Simulation summary

We ran r2SCAN, averaged at 300 K on rhombohedral SrCdSn2O6 (R3) and found that its direction-averaged hole mass is 3.49 mₑ. We ran a calculation of effective masses (r2SCAN on HSE06's structure, without spin-orbit coupling) on monoclinic Zn6SiO8 (Cm) and found that its direction-averaged hole mass is 2.02 mₑ, its electron effective mass for density of states calculations is 0.28 mₑ, its lightest principal electron mass is 0.28 mₑ, its largest principal value of the conduction-band effective mass tensor is 0.31 mₑ, its energy separation to the next conduction band at the CBM is 3.89 eV and its density of states effective mass of holes mdh is 4.25 mₑ. When tetragonal ordered Ba0.5Sr0.5Cu2O2 (I-4m2) is calculated with r2SCAN, averaged at 300 K, the direction-averaged hole mass is 5.21 mₑ. When orthorhombic ordered Zr0.5Ti0.5NI (Pmm2) is calculated with r2SCAN+D4, averaged at 300 K, the direction-averaged hole mass is 0.40 mₑ. When TlInS2-III is calculated with r2SCAN, averaged at 300 K, the direction-averaged hole mass is 0.42 mₑ. When rhombohedral CuSH (R3m) is calculated with r2SCAN+rVV10, averaged at 300 K, the direction-averaged hole mass is 0.61 mₑ. We ran a calculation of effective masses (r2SCAN on HSE06+D3's structure, without spin-orbit coupling) on HfNI (R-3m) and found that its direction-averaged hole mass is 0.77 mₑ, its electron effective mass for density of states calculations is 2.99 mₑ, its lightest principal electron mass is 0.62 mₑ, its largest principal value of the conduction-band effective mass tensor is 9.82 mₑ, its energy separation to the next conduction band at the CBM is 1.38 eV and its density of states effective mass of holes mdh is 1.41 mₑ. We ran r2SCAN, averaged at 300 K on Cu2CdSiS4 (Pmn21) and found that its direction-averaged hole mass is 1.17 mₑ. We ran a calculation of effective masses (r2SCAN on HSE06's structure, without spin-orbit coupling) on orthorhombic Pb2MgO5 (Cmcm) and found that its direction-averaged hole mass is 1.48 mₑ, its electron effective mass for density of states calculations is 0.22 mₑ, its lightest principal electron mass is 0.20 mₑ, its largest principal value of the conduction-band effective mass tensor is 0.25 mₑ, its energy separation to the next conduction band at the CBM is 2.19 eV and its density of states effective mass of holes mdh is 3.11 mₑ. We ran a calculation of effective masses (r2SCAN on HSE06's structure, without spin-orbit coupling) on rhombohedral Ba2LaTaO6 (R-3) and found that its direction-averaged hole mass is 2.91 mₑ, its electron effective mass for density of states calculations is 2.12 mₑ, its lightest principal electron mass is 0.91 mₑ, its largest principal value of the conduction-band effective mass tensor is 0.94 mₑ, its energy separation to the next conduction band at the CBM is 0.13 eV and its density of states effective mass of holes mdh is 10.65 mₑ. When trigonal RaCd2As2 (P-3m1) is calculated with r2SCAN+rVV10, averaged at 300 K, the direction-averaged hole mass is 0.25 mₑ. When BiGeSbO6 (P312) is calculated with a calculation of effective masses (r2SCAN on HSE06's structure, without spin-orbit coupling), the direction-averaged hole mass is 0.64 mₑ, the electron effective mass for density of states calculations is 0.44 mₑ, the lightest principal electron mass is 0.37 mₑ, the largest principal value of the conduction-band effective mass tensor is 0.69 mₑ, the energy separation to the next conduction band at the CBM is 1.68 eV and the density of states effective mass of holes mdh is 1.01 mₑ. When orthorhombic ordered SbSBr0.5Cl0.5 (Pmn21) is calculated with a calculation of effective masses (r2SCAN on HSE06+D3's structure, without spin-orbit coupling), the direction-averaged hole mass is 0.75 mₑ, the electron effective mass for density of states calculations is 1.80 mₑ, the lightest-direction me* (r2SCAN) is 0.28 mₑ, the largest principal value of the conduction-band effective mass tensor is 1.94 mₑ, the energy separation to the next conduction band at the CBM is 0.41 eV and the density of states effective mass of holes mdh is 1.16 mₑ. We ran r2SCAN, averaged at 300 K on zircon-type BiVO4 and found that its direction-averaged hole mass is 0.88 mₑ. When BaSrBiTaO6 (P21) is calculated with r2SCAN, averaged at 300 K, the direction-averaged hole mass is 0.86 mₑ. We ran r2SCAN, averaged at 300 K on Na2PtO2 (Immm) and found that its direction-averaged hole mass is 2.56 mₑ. We ran r2SCAN, averaged at 300 K on trigonal HgSb2O6 (P-31m) and found that its direction-averaged hole mass is 1.19 mₑ. We ran r2SCAN+D4, averaged at 300 K on trigonal CuScS2 (P3m1) and found that its direction-averaged hole mass is 0.77 mₑ. We ran r2SCAN+rVV10, averaged at 300 K on Bi3O2S2Cl (P4/nmm) and found that its direction-averaged hole mass is 0.20 mₑ. We ran a calculation of effective masses (r2SCAN on HSE06's structure, without spin-orbit coupling) on K2NiF4-type Ca2GeO4 and found that its direction-averaged hole mass is 1.42 mₑ, its electron effective mass for density of states calculations is 0.45 mₑ, its lightest principal electron mass is 0.40 mₑ, its largest principal value of the conduction-band effective mass tensor is 0.62 mₑ, its energy separation to the next conduction band at the CBM is 1.45 eV and its density of states effective mass of holes mdh is 2.99 mₑ. When hexagonal TlYSe2 (P63/mmc) is calculated with r2SCAN+rVV10, averaged at 300 K, the direction-averaged hole mass is 0.30 mₑ. When trigonal Sr2PbSe3 (P-3m1) is calculated with r2SCAN+rVV10, averaged at 300 K, the direction-averaged hole mass is 0.59 mₑ. We ran r2SCAN, averaged at 300 K on trigonal PbBi4Te7 (P-3m1) and found that its direction-averaged hole mass is 0.17 mₑ. We ran r2SCAN, averaged at 300 K on monoclinic NaYGeS4 (P21) and found that its direction-averaged hole mass is 1.43 mₑ. When rhombohedral AgSbCl6 (R-3) is calculated with r2SCAN+rVV10, averaged at 300 K, the direction-averaged hole mass is 5.41 mₑ. When CuSeCN (P63mc) is calculated with r2SCAN, averaged at 300 K, the direction-averaged hole mass is 0.86 mₑ. When CaSi2H4I2 (Fmm2) is calculated with r2SCAN, averaged at 300 K, the direction-averaged hole mass is 0.53 mₑ. We ran r2SCAN+D4, averaged at 300 K on hexagonal LuI3 (P63/mmc) and found that its direction-averaged hole mass is 1.12 mₑ. When Sr2MnZnSb2F2 (P-4m2) is calculated with r2SCAN, averaged at 300 K, the direction-averaged hole mass is 0.36 mₑ. We ran a calculation of effective masses (r2SCAN on HSE06+D3's structure, without spin-orbit coupling) on orthorhombic ordered SnSe0.5S0.5 (Pmn21) and found that its direction-averaged hole mass is 0.22 mₑ, its electron effective mass for density of states calculations is 0.57 mₑ, its lightest principal electron mass is 0.09 mₑ, its largest principal value of the conduction-band effective mass tensor is 0.56 mₑ, its energy separation to the next conduction band at the CBM is 2.20 eV and its density of states effective mass of holes mdh is 0.60 mₑ. We ran r2SCAN+rVV10, averaged at 300 K on cubic Cu4TiTe4 (P-43m) and found that its direction-averaged hole mass is 0.81 mₑ. When hexagonal KGeSb (P63mc) is calculated with r2SCAN+rVV10, averaged at 300 K, the direction-averaged hole mass is 0.34 mₑ.